Calculated properties

[PBE0-D3(BJ)/SMD//B3LYP-D4] reaction of Br₂ with AlCl₂(SbH₂)(H₂O) in water to give SbH₂Br and AlBrCl₂(H₂O), non-ionized species at 1 mol·L⁻¹ in pure water, solvent not modeled explicitly (remark: checked against only a few measurements): change in Gibbs energy on reaction at 25 °C = -286.3 kJ/mol